We ran PBEsol+DMFT on nickel replacing iridium (next to 1 Fe and 7 Ga) in FeIr₆Ga₅ in #12 (1 in 12) and found that its highest long-lived on-site d-electron moment in the paramagnetic (PM) phase is 2.785 Bohr magnetons and its largest instantaneous d-shell magnetic moment is 2.930 Bohr magnetons.

We ran PBEsol on iodine replacing chlorine in a sheet of OsO₂Cl₂ (1 in 8) and found that its density of states within about 0.4 eV of the Fermi energy is 0.694 states/eV per atom and its spin polarization P close to the Fermi level is -1.41 %.

We ran DD-PBE0 on carbon replacing nitrogen (site 3 of 8) in InAlN₂ in #6 (1 in 16) (remark: doubtful) and found that its computed maximum gap around the Fermi energy is 1.082 eV. Measurements on Al0.5In0.5N (alloy, wurtzite, P63mc) find an optical gap of 2.56 eV (film, sputtered on sapphire, degenerate n-type 10^20-10^21 cm-3, Burstein-Moss shifted).

We ran MACE-MPA-0 (machine-learned potential) on Sr₂Bi₂O₂Te₃ in #12 and found that its atomic volume is 29 Å³/atom.

We ran LDA on tellurium replacing selenium (3-fold site) in Sb₈Se₃ in #12 (1 in 9) and found that its density of states within about 0.4 eV of the Fermi energy is 0.180 states/eV per atom.

When Ag₂Al₃ (10-11) in #166 (7.6 Å film) is calculated with r²SCAN, the electron work function is 4.3 eV.

When the (100) surface of BaMg2AuSi in I4mm (9.1 Å film) is calculated with HSE06, the density of states within about 0.2 eV of the Fermi energy is 0.380 states/eV per atom.

When molybdenum replacing tungsten (next to 8 W) in TaW₃ in #123 (1 in 24) is calculated with r2SCAN+D3(BJ)+SOC, the density of states within about 0.4 eV of the Fermi energy is 0.368 states/eV per atom.

We ran r²SCAN on Ba₂PtCu (11-20) in #160 (4.4 Å film) and found that its electron work function is 2.5 eV.

When a (001) thin film of BaIrAs₂ (about 11 Å thick (on the ordered crystal's own axes), with Ru for the outermost Ir) is calculated with HSE06, the density of states within about 0.2 eV of the Fermi energy is 0.308 states/eV per atom.

We ran rev-vdW-DF2 on the neutral antimony self-interstitial in LaPt₃Sb in #107 (25-atom cell) and found that its density of states within about 0.4 eV of the Fermi energy is 0.481 states/eV per atom.

We ran MS1 on niobium replacing gallium in delafossite CuGaO₂ (14.3% Nb) (remark: doubtful) and found that its total spin magnetic moment of the cell is 1.926 Bohr magnetons.

We ran PBEsol on ScHfIr₂ in #123 and found that its atomic volume is 17 Å³/atom.

When a neutral vacancy on the magnesium sublattice in MgZrPdZn in #216 (32-atom cell, from the pure elements) is calculated with r²SCAN, the formation enthalpy is 2.5 eV.

We ran r²SCAN on a neutral hydrogen interstitial in Hf₃Co₂Ni₂Si₅ in #25 (24-atom cell, from the pure elements) and found that its formation enthalpy is 0.2 eV.

When V₂PtSi₂ in #127 is calculated with HSE06, the computed energy band gap is 0.0 eV.